Calculated properties

The (10-1) surface of GdB3O6 in C2/c (ending in 2 O over B) was studied in r²SCAN, where its surface energy equals 0.53 J/m².